Computed values

When a neutral O monovacancy in BaIrGaO6 (No. 149) (supercell of 27 atoms) is calculated with r2SCAN meta-GGA, the DOS near E_F (about ±0.4 eV) is 0.462 states/eV per atom.
We ran r2SCAN meta-GGA on a Ca dopant on an In site in NaCl-type indium monotelluride (1 out of 16) and found that its DOS near E_F (about ±0.4 eV) is 0.423 states/eV per atom.
When a Sn dopant on a Nb site (site 1 of 4) in Nb6WIr (No. 38) (1 out of 24) is calculated with DFT-LDA, the DOS near E_F (about ±0.4 eV) is 0.693 states/eV per atom.
When Mn substituting for Ir in Ca3Ir2Ge4 (C2/m) (1 in 8) is calculated with r2SCAN meta-GGA, the DOS near E_F (about ±0.4 eV) is 0.409 states/eV per atom, the spin polarisation in the vicinity of the Fermi level is -3.70 %, the net spin magnetisation per cell is 3.648 μ_B and the largest local magnetic moment (spin contribution) is 3.793 μ_B.
We ran r2SCAN+SOC on a Bi dopant on a Sn site (6-fold site) in YV6Sn6 (No. 191) (1 out of 18) and found that its DOS near E_F (about ±0.4 eV) is 0.569 states/eV per atom.
We ran HSE06 hybrid DFT on an Ir dopant on a Rh site (11-fold site) in TiRh5As (No. 123) (1 out of 20) and found that its DOS near E_F (about ±0.4 eV) is 0.492 states/eV per atom.
We ran DFT (PBEsol) on a Na dopant on a Cd site in rock salt cadmium(II) oxide (Na doping level: 6.25%) and found that its DOS near E_F (about ±0.4 eV) is 0.439 states/eV per atom.
We ran DFT (PBEsol) on an Ir dopant on a Hf site in rock salt hafnium monocarbide (No. 225) (1 out of 16) and found that its DOS near E_F (about ±0.4 eV) is 0.254 states/eV per atom.
We ran optB86b-vdW on Sn2CdTe3 (No. 69) and found that its DOS near E_F (about ±0.4 eV) is 0.248 states/eV per atom.
When a neutral In-on-La antisite in LaInAl (Pnma) (24-atom cell) is calculated with DFT (PBEsol), the DOS near E_F (about ±0.4 eV) is 0.647 states/eV per atom.
When a Pb dopant on an Ag site in HfCo4Ag (No. 216) (1 out of 4) is calculated with r2SCAN+rVV10, the DOS near E_F (about ±0.4 eV) is 0.831 states/eV per atom, the spin polarisation in the vicinity of the Fermi level is -52.12 %, the net spin magnetisation per cell is 23.8 μ_B and the largest local magnetic moment (spin contribution) is 1.762 μ_B.
We ran vdW-DF3-opt2 on Hf4Zr3ScAl12 (No. 1) and found that its DOS near E_F (about ±0.4 eV) is 0.599 states/eV per atom.
When a neutral Pd-on-Zn antisite in Pd2AuZn (P4/mmm) (32-atom cell) is calculated with r2SCAN meta-GGA, the DOS near E_F (about ±0.4 eV) is 0.302 states/eV per atom.
We ran DFT (PBEsol) on a neutral Pt monovacancy in Mo5Pt4 (No. 139) (supercell of 27 atoms) and found that its DOS near E_F (about ±0.4 eV) is 0.861 states/eV per atom.
When Mg substituting for Cu in θ-Al2Cu (I4/mcm) (6.25% Mg) is calculated with v2-sregTM (remark: doubtful: the k-mesh, or the interpolation on it, may be too coarse), the DOS near E_F (about ±0.4 eV) is 0.342 states/eV per atom.
When a neutral Mg-on-Ag antisite (8-fold site) in Mg2Sc3Ag3 (No. 2) (supercell of 32 atoms) is calculated with HISS, the DOS near E_F (about ±0.4 eV) is 0.494 states/eV per atom.